DFT results

At the ωB97X-D3(BJ) level, gaseous GeClBr⁺ (doublet, cation of: bromochlorogermylene) shows a harmonic wavenumber of normal mode 1 of 3 in order of increasing frequency of 116 cm^-1, a harmonic wavenumber of normal mode 2 of 3 in order of increasing frequency of 328 cm^-1 and a harmonic wavenumber of normal mode 3 of 3 in order of increasing frequency of 489 cm^-1.
According to r²SCAN+rVV10, an isolated slab with 6 metal-atom layers built from bulk ferroelectric Pca21 Hf₀.₅Zr₀.₅O₂ in the (001) orientation (polar c axis, alternating Hf and Zr planes, 2 HF adsorbed on each surface per 26 Å² cell, surfaces labeled by the as-cut polarization) (remark: not checked against measurements) has a polymorph energy of the bulk from which the slab was cut, measured from the monoclinic (P21/c) bulk of 39.3 meV per cation.
According to r²SCAN + Boltzmann transport with a constant mean free path, tetragonal Ir₄YB₄ (P4₂/n) (r2SCAN-optimized geometry) (remark: this method missed its lab check; so anisotropic that a polycrystal's value can lie far from the mean) has an apparent charge-carrier density from the modulus of the mean Hall constant at 295 K of 1.62 ×10²² cm⁻³ and a Hall mobility per nm of mean free path at 295 K of 1.29 cm² V⁻¹ s⁻¹.
According to harmonic transition-state theory on RPBE//rev-vdW-DF2, SiH₃OC(CF₃)(CHC(CF₃)(O))(a) → SiH₂OC(CF₃)(CHC(CF₃)(O))(a) + H(a) on iridium(211) (remark: it probably has a faster way to split; the saddle is mainly another motion than the bond's breaking) has a log10 k_f(200 °C) in s⁻¹ of 12.4, a log10 k_f(300 °C) in s⁻¹ of 12.4, a log10 k_f(400 °C) in s⁻¹ of 12.4 and a log10 of the fraction of gas-phase collisions with the surface that lead to reaction at 300 °C of -0.8.